Computed values

Task: estimate the r2SCAN result for the (100) surface of Ti3GaAl2 (C2/m) (16.9 Å film).
Answer: γ_surf 2.27 J/m²

Task: estimate the PBEsol result for the neutral copper self-interstitial in Ta4CuTe4Se4 (I-4m2, #119) (26-atom cell, from the pure elements).
Answer: formation energy 0.30 eV

Q: What does SevenNet-l3i5 (machine-learned potential) give for Nb2TiVS5O3 (Cm)?
A: The Θ_D (elastic) is 302.2 K.

Q: What does r2SCAN give for the (100) surface of YCu2Ga2 (P4/nmm) (4.0 Å film)?
A: The γ_surf is 1.38 J/m².

Q: What does r2SCAN+rVV10 give for ZrPbO4 (I41/a, #88)?
A: The conduction-band effective mass is 0.41 m0.

Task: estimate the EAM (force field) result for TiCoNiAl5 (I4mm, #107) (remark: doubtful: it relaxed to a cell whose proportions differ from the given one's by over 8%).
Answer: volume 15.4 Å³/atom

Task: estimate the r2SCAN result for the (100) surface of BaRuZnP (P4/nmm) (5.9 Å film).
Answer: mean NN distance 2.593 Å, height difference between the highest and lowest nuclei in the film 4.469 Å and smallest interatomic separation 2.271 Å

Q: What does vdW-DF3-opt1 give for neutral antisite silver on the zinc sublattice (14-fold site) in Rh2AgZn3 (Cmmm, #65) (24-atom cell)?
A: The N(E) within ~0.4 eV of E_F is 0.259 states/eV per atom.

Q: What does r2SCAN give for the (001) PtGeTe surface (P213, #198) (15.6 Å film)?
A: The γ_surf is 0.84 J/m².

Task: estimate the PET-OMAD-S (machine-learned potential) result for a neutral vacant silicon site in Hf4NiSi (I422, #97) (24-atom cell, from the pure elements).
Answer: formation energy 3.25 eV

Q: What does optB88-vdW give for Zr2V3IrGa2 (Imm2)?
A: The net magnetization is 0.00 μB/atom.

Q: What does LDA give for ordered PbS0.2Te0.8 (R-3m, #166) (remark: doubtful)?
A: The conduction-band effective mass is 0.12 m0.

Q: What does PBEsol give for the (001) surface of CdTe (Pnma) (11.5 Å film)?
A: The γ_surf is 0.15 J/m².

Task: estimate the WC result for CsKPdH6 (F-43m).
Answer: volume 17.4 Å³/atom

Task: estimate the PBEsol result for Sb substituting for P (site 2 of 2) in BaCoP2O7 (P-1) (1 in 8).
Answer: calculated widest band gap in the vicinity of the Fermi level 0.277 eV

Task: estimate the LDA result for germanium on the silicon site (site 1 of 4) in TiSi4TaC6 (P3m1, #156) (1 in 16).
Answer: N(E) within ~0.4 eV of E_F 0.180 states/eV per atom